Calculated properties

r2SCAN+rVV10 predicts that O-site N (N_{O}) (next to 3 Ga and 1 Ni) in inverse spinel nickel gallate in Imma, no. 74 (1 out of 16) (remark: not the ground state) has a substitution energy of 3.8 eV.
r2SCAN+SOC predicts that Pt-site Mo (Mo_{Pt}) in Cr3Si-type Nb3Pt (1 out of 8) has a substitution energy of 1.2 eV.
HSE06+D3(BJ) gives Hf substituting for Ga (site 2 of 2) in gamma-GaSe in R3m (1 in 14) (remark: doubtful: it includes the strain energy of another functional's geometry) a substitution energy of 1.2 eV.
SevenNet-l3i5 (machine-learned potential) predicts that Ta-site Zr (Zr_{Ta}) in rhombohedral TaMo6 in R-3, no. 148 (1 out of 5) has a substitution energy of 0.5 eV.
DFT (PBEsol) predicts that Cd-site Hg (Hg_{Cd}) in double perovskite Ba2CdWO6 (1 out of 4) has a substitution energy of 2.2 eV.
HSE06 hybrid DFT gives Hf-site Zr (Zr_{Hf}) in hexagonal Hf2InN in P6_3/mmc, no. 194 (1 out of 16) a substitution energy of -0.2 eV.
r2SCAN meta-GGA predicts that Sn-site Bi (Bi_{Sn}) in orthorhombic Pd2Sn in Pnma, no. 62 (1 out of 8) has a substitution energy of 1.1 eV.
DFT (PBEsol) predicts that Zn-site Zr (Zr_{Zn}) in zinc silicate phase II (1 out of 8) has a substitution energy of -1.4 eV.
PET-MAD-S 1.6 (machine-learned potential) gives Te-site P (P_{Te}) (site 3 of 3) in trigonal Zr5Te6 in P-3m1, no. 164 (1 out of 18) a substitution energy of -0.3 eV.
DFT (PBEsol) predicts that Al-site Cu (Cu_{Al}) (site 2 of 2) in D022 niobium trialuminide (1 out of 27) has a substitution energy of 0.7 eV.
DFT (PBEsol) predicts that Ag-site Ni (Ni_{Ag}) in cubic MgTiAuAg in F-43m, no. 216 (1 out of 8) has a substitution energy of -0.2 eV.
rVV10 gives As-site Si (Si_{As}) (3-fold site) in rhombohedral tetraarsenic triselenide (As4Se3) in R-3m, no. 166 (1 out of 28) a substitution energy of 0.6 eV.
HSE06 hybrid DFT gives Pd-site Bi (Bi_{Pd}) in CsCl-type PdAl (1 out of 16) (remark: doubtful) a substitution energy of 4.3 eV.
DFT (PBEsol) gives Al-site Cd (Cd_{Al}) in trigonal Zr3Ta2AlC2 in P3m1, no. 156 (1 out of 4) a substitution energy of 0.9 eV.
r2SCAN+D3(BJ) predicts that Te-site Cl (Cl_{Te}) in hexagonal WSTe in P-6m2, no. 187 (1 out of 8) has a substitution energy of -0.7 eV.
r2SCAN+rVV10 gives Al-site Pt (Pt_{Al}) in L21 NbRu2Al (1 out of 8) a substitution energy of 2.7 eV.
HSE06 hybrid DFT predicts that P-site As (As_{P}) (site 1 of 8) in rhombohedral Ga3Al3B2P8 in R3m, no. 160 (1 out of 24) (remark: doubtful: it includes the strain energy of another functional's geometry) has a substitution energy of 0.0 eV.
DFT (PBEsol) predicts that Pt-site Ga (Ga_{Pt}) (site 2 of 3) in tetragonal Pt3Al in P4/mbm, no. 127 (1 out of 24) has a substitution energy of -0.7 eV.
optPBE-vdW predicts that Ge-site Se (Se_{Ge}) in chalcopyrite cadmium germanium phosphide (1 out of 8) has a substitution energy of 2.2 eV.
DFT (PBEsol) gives N-site C (C_{N}) (next to 1 In, 2 Sc and 3 Y) in monoclinic Y3Sc3In2N8 in P2/m, no. 10 (1 out of 16) a substitution energy of 3.9 eV.
r2SCAN+rVV10 predicts that Ir substituting for Rh in CrRh2Se4 in P-1 (1 in 8) (remark: doubtful: it includes the strain energy of another functional's geometry) has a substitution energy of 0.6 eV.
optB88-vdW predicts that Sb-site Nb (Nb_{Sb}) in orthorhombic Cu3SbS4 in Pmn2_1, no. 31 (1 out of 4) (remark: doubtful: it includes the strain energy of another functional's geometry) has a substitution energy of -2.9 eV.
r2SCAN+rVV10 gives Na substituting for Ba (site 2 of 2) in Ba2ZnO3 in C2/c (1 in 8) a substitution energy of 4.3 eV.
MACE-MPA-0 (machine-learned potential) predicts that Hf-site Zr (Zr_{Hf}) in cubic HfMoFe4 in F-43m, no. 216 (1 out of 4) has a substitution energy of 0.3 eV.